| Formula | Method | Interfacial separation [Å] |
|---|---|---|
| silver(111)/lithium fluoride (110) stack | r2SCAN+rVV10 | 2.65 |
| molybdenum(110)/potassium chloride (001) stack | r2SCAN+rVV10 | 2.91 |
| silver(001)/corundum-structured alumina(0001) stack | r2SCAN+rVV10 | 2.20 |
| Ni(111) on Sb2O3(100) (valentinite structure) | r2SCAN+rVV10 | 2.05 |